1. boron at the coincidence interface joining the (111) face of copper to the tantalum-terminated (0001) face of trigonal Ta2N, one solute atom per 0.72 nm², matched at 13:9 surface cells, rotated by 13.9°, Ta2N strained by -1.2% and -1.2%: r²SCAN (remark: not checked against measurements; an idealized interface, with no sites tried inside the Ta2N; the conductor would break within itself first) bulk-to-free-surface segregation energy of an interstitial solute, bulk Cu to Ta2N fracture surface (negative ⇒ segregation favoured) -1.41 eV